When the reaction Co(acac)2* → Co(acac)* + acac* on Si-terminated CoSi2(111) precovered with 2.7 N(CH3)2 per nm² (1.49 nm² cell, acac: acetylacetonate) is calculated with rev-vdW-DF2, the Co-O distance in the transition state (breaking bond) is 2.17 Å, the magnitude of the transition state's imaginary frequency (rigid slab) is 52 cm-1, the net Bader charge on the adsorbate in the transition state is -0.86 e and the zero-point correction to the forward barrier is -0.06 eV.